Simulation summary

compound  symmetry  case  functional  result
Cd<sub>6</sub>S<sub>3</sub>Se<sub>4</sub>Sn  Cm  ε<sub>biax</sub> = +1% in the (001) plane  BLYP  density of states within about 0.4 eV of the Fermi energy 0.077 states/eV per atom
CoNi<sub>3</sub>Si<sub>5</sub>V<sub>3</sub>  R3m  -  DFT (PBEsol)  cell volume per atom 13 Å³/atom
GdHS  P-6m2  -  DD-r2SCANH  net magnetization 2.3 μB/atom
BaBi<sub>2</sub>MnO<sub>8</sub>  C2/m  -  r2SCAN meta-GGA  cell volume per atom 16 Å³/atom